{"compound": "ZnKRbGe", "space_group": "Amm2", "method": "PBEsol", "bulk modulus [GPa]": 17}
{"compound": "Ta3NbRh12", "space_group": "Im-3m", "method": "MACE-MPA-0 (machine-learned potential)", "bulk modulus [GPa]": 280}
{"compound": "Ga₃Al₂InSe₅S", "space_group": "Cm", "method": "PET-OMAD-S+D3(BJ) (machine-learned potential)", "bulk modulus [GPa]": 38}
{"compound": "Fe4Co8Si3Ge", "space_group": "Pm-3m", "method": "PET-OMat-S (machine-learned potential)", "bulk modulus [GPa]": 182}
{"compound": "SnCuAgTe₃", "space_group": "P2₁/m", "method": "PBEsol", "bulk modulus [GPa]": 54}
{"compound": "Rh₃Ru₂OsBa₃P₆", "space_group": "F222", "method": "PBEsol", "bulk modulus [GPa]": 102}
{"compound": "Cd₅ZnSe₃Te₃", "space_group": "Pm", "method": "PET-MAD-S 1.6 (machine-learned potential)", "bulk modulus [GPa]": 43}
{"compound": "Cs2PtIClBr2", "space_group": "Pm", "method": "PBEsol", "bulk modulus [GPa]": 9}
{"compound": "La2SnPbO2", "space_group": "P4mm", "method": "PBEsol", "bulk modulus [GPa]": 64}
{"compound": "Al₂Mg₆Sr", "space_group": "P4/mmm", "method": "PBEsol", "bulk modulus [GPa]": 40}
{"compound": "MnCo4", "space_group": "I4/m", "method": "MEAM (force field)", "bulk modulus [GPa]": 189}
{"compound": "PtNi₃Sc₄Se₁₄", "space_group": "R-3m", "method": "PET-OMat-S (machine-learned potential)", "bulk modulus [GPa]": 82}
{"compound": "BaSI", "space_group": "C2/m", "method": "PBEsol", "bulk modulus [GPa]": 23}
{"compound": "TaZn", "space_group": "P4/nmm", "method": "PBEsol", "bulk modulus [GPa]": 142}
{"compound": "LuSc3C2F4", "space_group": "Cm", "method": "HSE06", "bulk modulus [GPa]": 53}
{"compound": "Ni₄Y₂GeAs₃", "space_group": "P-4m2", "method": "HSE06", "bulk modulus [GPa]": 134}
{"compound": "AlZnRhIr", "space_group": "P-43m", "method": "MACE-MPA-0 (machine-learned potential)", "bulk modulus [GPa]": 198}
{"compound": "Sc₆C₂Bi₃", "space_group": "I4/mmm", "method": "PBEsol", "bulk modulus [GPa]": 78}
{"compound": "Sn₅Si", "space_group": "Cmc2₁", "method": "r2SCAN", "bulk modulus [GPa]": 41}
{"compound": "CuY₂Ca", "space_group": "P4/mmm", "method": "PBEsol", "bulk modulus [GPa]": 41}
{"compound": "MgBeSi2As4", "space_group": "I-4", "method": "PBEsol", "bulk modulus [GPa]": 71}
{"compound": "Sc₇Ge₂Te₂", "space_group": "Imm2", "method": "PET-OMat-S (machine-learned potential)", "bulk modulus [GPa]": 71}
{"compound": "GaAlAg₂STe₃", "space_group": "P1", "method": "PET-OMAD-S (machine-learned potential)", "bulk modulus [GPa]": 49}
{"compound": "CrAlLa₆O₂", "space_group": "Fm-3m", "method": "MACE-MPA-0 (machine-learned potential)", "bulk modulus [GPa]": 60}
{"compound": "Mo₁₃V₂", "space_group": "P-1", "method": "PBEsol", "bulk modulus [GPa]": 270}
{"compound": "W₂NiCoP₄", "space_group": "P-3m1", "method": "PBEsol", "bulk modulus [GPa]": 230}
{"compound": "Bi₆AuPd₃Sb₂", "space_group": "R-3", "method": "SevenNet-0 (machine-learned potential)", "bulk modulus [GPa]": 68}
{"compound": "CuAuZr", "space_group": "P-6m2", "method": "EAM (force field)", "bulk modulus [GPa]": 120}
{"compound": "ZnCd₃SSe₃", "space_group": "Amm2", "method": "Stillinger-Weber (force field)", "bulk modulus [GPa]": 60}
{"compound": "Zn₄Pt₅Zr", "space_group": "P4/mmm", "method": "PBEsol", "bulk modulus [GPa]": 199}
{"compound": "AuAgK₂S₂", "space_group": "Amm2", "method": "MACE-MPA-0 (machine-learned potential)", "remark": "doubtful: the result may have an error that comes from the set-up or the analysis", "bulk modulus [GPa]": 4}
{"compound": "Cu₃Pt₆WMo₂", "space_group": "Cmmm", "method": "EAM (force field)", "bulk modulus [GPa]": 195}